Calculated properties

Formula; Space group; Case; Theory; Remark; Result; expt.
Sr2MgZn(CN2)4; Pban, orthorhombic; -; r2SCANh, of the electrons alone, at long wavelengths; -; "birefringence Δn 0.420; optical refractive index 1.853"; -
patronite VS4; C2/c; -; r2SCAN+rVV10; -; net magnetization 0.00 μ_B/atom; -
Y2Ir3Al; R-3m; -; r2SCAN meta-GGA; -; "mass per unit volume 12.14 g/cm^3; energy relative to the most stable decomposition products -20 meV/atom; cohesive energy 6.52 eV/atom; D(EF) 0.47 per eV per atom"; -
TiO2; C2/m, monoclinic; -; r2SCAN meta-GGA; -; "rigidity modulus 51 GPa; Young's modulus 136 GPa"; "TiO2 (phase not stated): Young's modulus = 282 GPa; TiO2 (tetragonal): shear modulus = 113 GPa (293 K, polycrystal average from single-crystal data)"
Zr2CBr2 MXene; -; -; r2SCAN+D4; -; bulk modulus B 49 GPa; -
alpha-GeS; -; -; r2SCAN+D4; -; heat of formation -0.28 eV/atom; formation enthalpy = -69 kJ/mol, or -0.358 eV/atom (orthorhombic)
Re3TcRu2B9; P3m1, trigonal; -; r2SCAN meta-GGA; -; bulk modulus B 338 GPa; -
MgIn8Pb2; I4/mmm, tetragonal; -; GGA-PBEsol; -; "mass per unit volume 7.90 g/cm^3; energy relative to the most stable decomposition products 11 meV/atom; D(EF) 0.48 per eV per atom"; -
La2Mg; I4/mmm, tetragonal; -; r2SCAN meta-GGA; -; computed E_gap 0.00 eV; -
AlNb2O6; P4_2/mnm, tetragonal; -; r2SCAN meta-GGA; -; volume 10.7 Å³/atom; -
cinnabar-type HgSe; -; -; r2SCAN meta-GGA; -; heat of formation -0.26 eV/atom; HgSe (F-43m): formation enthalpy = -43.3 kJ/mol
hexagonal GaN; -; -; G₀W₀@r2SCAN; -; computed difference between the direct and fundamental G0W0 band gaps without excitonic effects 0.00 eV; -
MgSe2; Pnnm, orthorhombic; temperature: 300; Boltzmann equation in r2SCAN; -; "BTE-calculated mean phonon thermal conductivity κph at 300 K using the r²SCAN functional 6.82 W m-1 K-1; lattice thermal conductivity along the least conductive direction at 300 K (BTE, r2SCAN) 5.26 W m-1 K-1; r2SCAN Boltzmann-transport lattice thermal conductivity anisotropy (highest/lowest direction) at 300 K 1.69; mean relative phonon linewidth at 300 K (BTE, r2SCAN) 1.64 %; off-diagonal fraction κOD/κL at 300 K (BTE, r2SCAN) 1.44 %"; -
KNa2Pb3Mg3In3Se12; P2/m, monoclinic; -; r2SCAN meta-GGA; without LO-TO splitting; highest optical phonon frequency at Γ 216 cm⁻¹; -
CoNi; I41/amd; -; r2SCAN meta-GGA; -; volume 10.6 Å³/atom; -
Hf4IrPt3Sn4; P-43m; -; r2SCAN meta-GGA; -; volume 21.3 Å³/atom; -
Ga2PSe; P6_3mc, hexagonal; -; DD-RSH-CAM with spin-orbit coupling; -; computed excess of the smallest direct bandgap over the fundamental bandgap at the DD-RSH-CAM level 0.00 eV; -
CaAu2; Fd-3m; -; r2SCAN meta-GGA; -; net magnetization 0.00 μ_B/atom; -
BeGa2O4; I-42d, tetragonal; -; GGA-PBEsol; -; computed E_gap 2.79 eV; -
NaAg7Ta8O24; R3, rhombohedral; -; r2SCAN meta-GGA; -; "mass per unit volume 8.97 g/cm^3; energy relative to the most stable decomposition products 1 meV/atom; cohesive energy 6.14 eV/atom"; -
Nb4C3N; Pm-3m; -; anisotropic Eliashberg theory in PBEsol; -; superconducting transition temperature from anisotropic Eliashberg theory 20.0 K; -
TlTe2O6; C2/m, monoclinic; -; r2SCAN meta-GGA; -; volume 14.7 Å³/atom; -
Ti3N2; P-3m1, trigonal; -; r2SCAN meta-GGA; the magnetic order is undecided; net magnetization 0.11 μ_B/atom; -
SmEr9Bi2Pt2Sn7Ge2SiO42; C2/m, monoclinic; -; r2SCAN meta-GGA; -; volume 12.1 Å³/atom; -
NaTmO2; R-3m; temperature: 300; r2SCAN meta-GGA; -; "largest principal value of the r2SCAN BTE lattice thermal conductivity tensor at 300 K 14.22 W m-1 K-1; isotropic average of the lattice thermal conductivity tensor at 300 K without isotopic disorder (phonon Boltzmann equation, r2SCAN meta-GGA) 11.11 W m-1 K-1; τ_4ph⁻¹/τ_tot⁻¹ for heat-carrying modes (r2SCAN-BTE, T = 300 K) 8.7 %; cutoff MFP giving half of the total lattice thermal conductivity at 300 K by the BTE with the r2SCAN meta-GGA 36.7 nm; κ_lat along the a axis at 300 K from the phonon Boltzmann equation in r2SCAN 14.22 W m-1 K-1; κL along b at 300 K (r2SCAN, phonon BTE) 14.22 W m-1 K-1"; -
RaPo; Pm-3m, cubic; -; GGA-PBEsol; -; "rigidity modulus 16 GPa; Young's modulus 41 GPa"; -
TiWC2; P6_3/mmc, hexagonal; -; GGA-PBEsol; -; heat of formation -0.60 eV/atom; -
SiTeSe; I2_12_12_1, orthorhombic; -; r2SCAN+rVV10; -; "rigidity modulus 15 GPa; Young's modulus 38 GPa"; -
KCa3Nb4O12; Im-3, cubic; -; r2SCAN meta-GGA; -; heat of formation -3.01 eV/atom; -
Cu(BF4)F; P4/n, tetragonal; -; r2SCAN+U+rVV10; without LO-TO splitting; highest optical phonon frequency at Γ 1080 cm⁻¹; -
Li2MgB4; R-3m; -; r2SCAN meta-GGA; -; computed E_gap 0.00 eV; -
y-Y2Si2O7; -; -; DD-r2SCANH with spin-orbit coupling; -; DD-r²SCANH Eg(min. direct) − Eg(fundamental) 0.12 eV; -